According to LAK on r2SCAN geometries, a Ga atom (bonded to 4 O at 1.80 to 1.92 Å) in non-crystalline InGaZnO4 (undefected host, quenched structure no. 1) (remark: such values missed their lab check; a learned potential made the glass) has a ⁷¹Ga C_Q of 12.7 MHz.
At the RPBE on rescaled rev-vdW-DF2 geometries level, As in place of one Ti atom 1.0 Å below the Si-terminated C54-TiSi2(111) surface (axes a < b < c, As relaxes off the site) (remark: the same calculation in rev-vdW-DF2 missed its lab check on pure metals; the clean surface is partly reconstructed) shows a substitutional impurity formation energy (μ_As set by gaseous AsH3 minus 3/2 H2, μ_Ti by bulk solid Ti) of 1.53 eV and an energy of the impurity at this site relative to the same kind of site 4.7 Å deep (negative means more stable here) of -2.32 eV.
At the r2SCAN+rVV10 level, the reaction Y-O + H2O → Y-OH + H-O of one molecule with one Y-O bond in amorphous Y2Si2O7 (at one 2.31 Å bond picked as typical, with the attacked Y bonded to 7 O, and the leaving O to 1 Si and 2 Y at angles of 87° and 127° to the bond) (remark: this method missed its lab check on reaction energies; a learned potential made the glass; other bonds change too; the search is unsure in glasses with a metal; the attacked bond doesn't fully break) shows a reaction free energy ΔG (T = 25 °C, p = 1 bar for each gas) of 0.47 eV, a reaction free energy ΔG (T = 400 °C, p = 1 bar for each gas) of 1.11 eV and a reaction free energy ΔG (T = 900 °C, p = 1 bar for each gas) of 1.91 eV.
According to RPBE on rescaled rev-vdW-DF2 geometries, one hafnium atom incorporated in MnP-type RhSi at the rhodium lattice site 0.5 Å below the (011) surface terminated by silicon (cell edges b₀ < a₀ < c₀) (remark: the same calculation in rev-vdW-DF2 missed its lab check on pure metals) has a substitutional energy of Hf at the Rh site (μ_Hf and μ_Rh from the pure solids) of 1.29 eV and an energy of the impurity at this site relative to the same kind of site 3.3 Å deep (negative means more stable here) of 0.14 eV.
According to r2SCAN+rVV10, the reaction HfCp(NMe2)3 → C11H22HfN3* + H* (by C-H scission; HfCp(NMe2)3 = (cyclopentadienyl)tris(dimethylamido)hafnium) at a full inhibitor layer of HCOOH (bound by HCOOH → CHO2* + ½ H2; 6.7 per nm²), less one molecule per cell, on Cu (111), bare (cell footprint 1.48 nm²) has a q_Bader of the reacting Cu atom at the transition state of 0.08 e, a q_Bader of the reacting C atom at the transition state of 0.50 e and a q_Bader of the reacting H atom at the transition state of -0.14 e.
According to optB88-vdW//r2SCAN+rVV10, the reaction O-H* + HfCp2Cl2 → O-Hf(C5H5)2Cl* + HCl (HfCp2Cl2 = dichlorobis(cyclopentadienyl)hafnium) at a full inhibitor layer of butanethiol (bound by BuSH + OH* → C4H9S* + H2O; 3.3 per nm²), less one molecule per cell, on amorphous HfO2 with 6.7 OH per nm² (1.19 nm² cell) (remark: not checked against measurements; from a constrained structure, not a true saddle; one patch of a glass that a learned potential made) has a ΔETS (vs. separated reactants) of -0.91 eV, a barrier height measured from the adsorbed state of 0.16 eV and an inhibitor-induced shift in transition-state energy (inhibited minus uninhibited surface, each at its best site) of -0.23 eV.
According to r2SCAN on r2SCAN+rVV10 geometries, a surface N atom (bonded to 4 Si; 1.9 Å below the surface's top heavy atom; one of 3 alike) of clean β-Si3N4(10-10) slab has a ground-state partial charge on N from Bader analysis of -2.29 e and a QTAIM charge of N in the presence of the core hole, including the hole's charge of -1.75 e.
At the HSE06 level, β-LiSn (r2SCAN-relaxed structure) shows an average carrier speed at the Fermi level of 10.1 ×10⁵ m/s.
At the LAK on r2SCAN geometries level, interstitial H (charge 0; as H on metal; nearest metals Zn at 1.7 Å, In at 2.1 Å, In at 3.0 Å, In at 3.1 Å and In at 3.2 Å) in amorphous In-Zn oxide (In:Zn = 5:1) (remark: not checked against measurements; a learned potential made the glass; the structure isn't a minimum in HSE06; this form is never the stable one in HSE06) shows an rms width of the whole ESR spectrum from In, Ga and H hyperfine coupling of 23.1 mT, a square root of the second central moment of the full EPR spectrum due to In, Ga and H hyperfine interactions without the nucleus contributing most of 12.6 mT and a fractional spin participation ratio in a supercell of approximately 170 atoms of 0.030.
According to RPBE at r2SCAN's lattice, a pair made of B at the C position and interstitial F (B_C–F_i) in 4H-carborundum (4H polytype, charge state 0, point group Cs) has a d(B–F) at the defect of 1.486 Å.
According to transition-state theory on rev-vdW-DF2//r2SCAN+rVV10, HfCl4 adsorbed on a full inhibitor layer of benzotriazole (bound by benzotriazole → C6H5N3*; 1.9 per nm²) on Ru (0001), bare (1.57 nm² supercell, gas pressure 10 Pa) (remark: not checked against measurements; with estimated vibrations) has a log10(θ) at adsorption-desorption equilibrium for the intact molecule, 250 °C, reactions ignored of 0.0.
According to r2SCAN on r2SCAN+rVV10 geometries, a Si atom (in C3H9OSi; bonded to O and 3 C) of reacted SiMe3(OMe) (split into C3H9OSi (on Si) and CH3 (on Si)) on bare Si(100) p(2×2) surface with tilted dimers (adsorption density 0.85 nm⁻²) (remark: other products may be lower) has a ground-state partial charge on Si from Bader analysis of 2.91 e, a QTAIM charge of Si in the presence of the core hole, including the hole's charge of 2.17 e and a ΔN_Bader of the adsorbate (core-hole state minus ground state, overestimates charge transfer) of 0.15.